DFT results

RPBE//r²SCAN+rVV10 run on α-cristobalite SiO2(101) with single silanols (one OH per surface Si) at 4.9 per nm², reaction Hf-O-H* + GaMe3 → Hf-O-GaMe2* + CH4 (next cycle's ligand exchange; following O-H* + HfCl4 → O-HfCl3* + HCl and then O-HfCl3* + H2O → O-HfCl2(OH)* + HCl and then O-HfCl2(OH)* + H2O → O-HfCl(OH)2* + HCl and then O-HfCl(OH)2* + H2O → O-Hf(OH)3* + HCl; the grafted Hf is bonded to one O and one OH of the surface), in-plane supercell area 1.63 nm² (remark: not checked against measurements) finished: E_ads before reaction (negative = bound) = 0.11 eV, energy change on going from the separated reactants to the separated products = -0.72 eV, ΔE_rxn from the separated reactants to the separated products, at the most favourable site found = -1.07 eV, reaction energy excluding product desorption (separated reactants to adsorbed products) = -0.66 eV, energy required to desorb the gaseous product = -0.06 eV
HSE06-D3(BJ)//r²SCAN+rVV10 run on Si(100)-(2×1) with H-Si-Si-H surface dimers, reaction Si-H* + HfCp(NMe2)3 → Si-Hf(C5H5)(NMe2)2* + HNMe2 (ligand exchange on a hydrogen-ended surface), in-plane supercell area 1.18 nm² (remark: not checked against measurements) finished: E_ads before reaction (negative = bound) = -0.81 eV, energy change on going from the separated reactants to the separated products = -0.47 eV, ΔE_rxn from the separated reactants to the separated products, at the most favourable site found = -0.53 eV, reaction energy excluding product desorption (separated reactants to adsorbed products) = -0.83 eV, energy required to desorb the gaseous product = 0.36 eV
HSE06-D3(BJ)//r²SCAN+rVV10 run on fluorinated m-HfO2(-111), F areal density 18.3 × 10¹⁴ cm⁻², ligand transfer F* + AlCl(CH3)2 → Cl* + AlF(CH3)2, which hands Cl to a top Hf atom (originally bonded to 5 F and 3 O), 1.31 nm² slab cell (remark: not checked against measurements; the starting site has a lower form; the surface is metastable, as it has a lower form) finished: E_ads before reaction (negative = bound) = -1.58 eV, E(adsorbed products) − E(separated reactants) = -1.08 eV
rev-vdW-DF2//r²SCAN+rVV10 run on otherwise H-passivated 4H-SiC(11-20), reaction H2(g) + Cl* → H* + HCl(g) (exchange with a surface group; the two bonds swap partners) at a surface Si atom, next to an H-covered C atom, in-plane cell area 1.07 nm² (remark: not checked against measurements) finished: E_ads before reaction (negative = bound) = -0.06 eV, energy change on going from the separated reactants to the separated products = 0.96 eV, reaction energy excluding product desorption (separated reactants to adsorbed products) = 0.79 eV, energy required to desorb the gaseous product = 0.18 eV
HSE06-D3(BJ)//r²SCAN+rVV10 run on bare anatase TiO2(101), etch step HF(g) → F (on 1 Ti) + H (on 1 O) (HF splitting its H-F bond, starting over Ti and O), 1.16 nm² cell (remark: not checked against measurements) finished: E_ads before reaction (negative = bound) = -0.56 eV, ΔE from the separated reactants to the product = -1.08 eV
HSE06-D3(BJ)//r²SCAN+rVV10 run on H-covered Si(001)-2×1, reaction GaCl3(g) + H* → GaCl2* + HCl(g) (exchange with a surface group; the two bonds swap partners) at a surface Ge atom next to Si, in-plane supercell area 2.36 nm² (remark: not checked against measurements) finished: E_ads before reaction (negative = bound) = -0.84 eV, energy change on going from the separated reactants to the separated products = -0.16 eV, reaction energy excluding product desorption (separated reactants to adsorbed products) = -0.56 eV, energy required to desorb the gaseous product = 0.39 eV
r²SCAN+rVV10 run on bare AlN(10-10), reaction HfCl4 → HfCl3* + Cl* (dissociative adsorption), 0.93 nm² cell (remark: not checked against measurements) finished: E_ads before reaction (negative = bound) = -5.15 eV
HSE06-D3(BJ)//r²SCAN+rVV10 with a CCSD(T) cluster correction run on β-Si3N4(0001) surface with 6.0 OH groups and 6.0 NH groups per nm², etch step (*N)2(*NH)SiF + HF(g) → (*N)(*NH)SiF2 + *NH (HF breaking the Si-N back bond (to *N)), A_cell = 1.50 nm² (remark: not checked against measurements; the surface is metastable, as it has a lower form) finished: adsorption energy E_ads before reaction (negative = exothermic) = -0.44 eV, reaction energy ΔEr (product relative to isolated reactants) = 0.27 eV